tetragonal Li1 Na2 S4 Sb1 (P-42m) / optB86b-vdW (remark: without LO-TO splitting) / highest Γ-point phonon frequency: 412 cm⁻¹
rhombohedral I6 Rb3 Y1 (R-3) / HSE06 (remark: without LO-TO splitting) / highest Γ-point phonon frequency: 154 cm⁻¹
triclinic Al1 Se3 Te1 Tl1 Zn1 (P1) / PBEsol (remark: without LO-TO splitting) / highest Γ-point phonon frequency: 346 cm⁻¹
tetragonal Al1 Co4 In5 Ni2 (I4/mmm) / PBEsol (remark: without LO-TO splitting) / highest Γ-point phonon frequency: 285 cm⁻¹
orthorhombic Ca1 In2 O4 (Cmcm), +1.5% (100) biaxial strain, out-of-plane dimension fixed / PBEsol (remark: without LO-TO splitting) / highest Γ-point phonon frequency: 579 cm⁻¹
PtAlGe (F-43m) / PBEsol (remark: without LO-TO splitting) / highest Γ-point phonon frequency: 258 cm⁻¹
rhombohedral In (R-3m) / HSE06 (remark: without LO-TO splitting) / highest Γ-point phonon frequency: 185 cm⁻¹
trigonal O1 Ti6 (P-31m), +2% (11-20) biaxial strain, out-of-plane dimension fixed / r2SCAN (remark: without LO-TO splitting) / highest Γ-point phonon frequency: 479 cm⁻¹
tetragonal Fe1 Mg1 O2 (I41/amd) / MACE-MPA-0 (machine-learned potential) (remark: doubtful: it relaxed to a cell whose proportions differ from the given one's by over 8%; without LO-TO splitting) / highest Γ-point phonon frequency: 445 cm⁻¹
rhombohedral Al2 As1 In3 P4 (R3m) / r2SCAN (remark: without LO-TO splitting) / highest Γ-point phonon frequency: 446 cm⁻¹
cubic In2 O1 Y6 (Fm-3m) / PBEsol (remark: without LO-TO splitting) / highest Γ-point phonon frequency: 362 cm⁻¹
cubic O1 Y4 (Pm-3m) / MACE-MPA-0 (machine-learned potential) (remark: without LO-TO splitting) / highest Γ-point phonon frequency: 265 cm⁻¹
Mg2TiTaN4 (P2/m) / PBEsol (remark: without LO-TO splitting) / highest Γ-point phonon frequency: 698 cm⁻¹
Ta4Nb3 (P6/mmm), -3.6% biaxial strain in the (0001) plane / r2SCAN (remark: without LO-TO splitting) / highest Γ-point phonon frequency: 367 cm⁻¹
orthorhombic Al3 Rh1 Ru2 (Cmmm) / SevenNet-l3i5 (machine-learned potential) (remark: without LO-TO splitting) / highest Γ-point phonon frequency: 331 cm⁻¹
cubic Al1 In1 Zr6 (Pm-3) / PBEsol (remark: without LO-TO splitting) / highest Γ-point phonon frequency: 239 cm⁻¹
monoclinic Cr1 W2 (C2/m) / r2SCAN (remark: without LO-TO splitting) / highest Γ-point phonon frequency: 290 cm⁻¹
monoclinic Ge3 Se4 Sn1 (Pm) / rVV10 (remark: without LO-TO splitting) / highest Γ-point phonon frequency: 205 cm⁻¹
trigonal B4 P3 Sb1 (P3m1), +1% [1-100] uniaxial strain / LDA (remark: without LO-TO splitting) / highest Γ-point phonon frequency: 795 cm⁻¹
K3Br2Cl (Cmcm) / PBEsol (remark: without LO-TO splitting) / highest Γ-point phonon frequency: 160 cm⁻¹
tetragonal Sn1 V2 (I4/mmm), under 6 GPa / LDA (remark: without LO-TO splitting) / highest Γ-point phonon frequency: 304 cm⁻¹
trigonal Cu2 La1 S4 Y1 (P-3m1), +1.5% (11-20) biaxial strain, out-of-plane dimension fixed / r2SCAN (remark: without LO-TO splitting) / highest Γ-point phonon frequency: 410 cm⁻¹
trigonal C1 N1 Ta2 (P3m1), (0001) biaxial strain, ε = -2% / PBEsol (remark: without LO-TO splitting) / highest Γ-point phonon frequency: 711 cm⁻¹
Ti2GaN (R-3m), +1.5% shear strain between [1-100] and [0001] / PBEsol (remark: without LO-TO splitting) / highest Γ-point phonon frequency: 617 cm⁻¹